crystal, symmetry, functional, Sommerfeld coefficient [mJ/(mol K²)]
scandium titanium nitride Sc4TiN5, No. 87, PBEsol with the coupling to phonons, 5.00
In-Ga compound In2Ga, No. 140, PBEsol with the coupling to phonons, 5.83
zirconium niobium carbide Zr2Nb2C3, No. 12, PBEsol with the coupling to phonons, 6.42
Ca-Dy-Zn compound CaDy4Zn5, No. 123, PBEsol with the coupling to phonons, 42.14
AsTe, Fm-3m, PBEsol with the coupling to phonons, 4.42
Ti5ON4, No. 71, PBEsol with the coupling to phonons, 23.03
Er-Ni-Ga compound Er3Ni2Ga4, No. 174, PBEsol with the coupling to phonons, 13.41
A15 Mo3Ge, -, PBEsol with the coupling to phonons, 6.75
Zr2CN, No. 166, PBEsol with the coupling to phonons, 3.46
Ti2InC, P63/mmc, PBEsol with the coupling to phonons, 3.08
tantalum telluride Ta2Te, No. 129, PBEsol with the coupling to phonons, 11.95
InSb2Te4, No. 166, PBEsol with the coupling to phonons, 17.36